Calculated properties

PBEsol on r2SCAN+rVV10 geometries predicts that a freestanding (-111)-oriented monoclinic HfO2 (P21/c) thin film with a thickness of 6 cation layers (with 2 H2O taken up on each face, doped with 1 Al for Hf and 1 interstitial H per 44 Å² cell, dopants in the second cation layer) (remark: the same calculation in r2SCAN+rVV10 missed its lab check) has a segregation energy from the film's middle (negative if favorable) of -0.119 eV per Al. one-shot HSE06 on r2SCAN+rVV10 orbitals and geometries predicts that an unsupported (111) nanosheet comprising 6 cationic layers of orthorhombic Pca21-ZrO2 (polar axis c, 1×2 cell, with 2 × (OH⁻ added on the positive face and H⁺ added on the negative face), doped with 2 Al for Zr and 1 O vacancy per 92 Å² cell, dopants in the outermost cation layer at the polarization's negative face) (remark: the same calculation in r2SCAN+rVV10 missed its lab check; includes a lasting rearrangement of the host) has a segregation energy from the film's middle (negative if favorable) of -1.111 eV per Al. LDA on r2SCAN+rVV10 geometries gives a β-Ga2O3 film (C2/m phase, (100) orientation, free-standing, 6 cation layers) (indexed on a 12.2 × 3.0 × 5.8 Å cell, 2×1 cell, bare, doped with 1 Al for Ga per 35 Å² cell, dopants in the second cation layer) (remark: the same calculation in r2SCAN+rVV10 missed its lab check) a segregation energy from the film's middle (negative if favorable) of 0.135 eV per Al.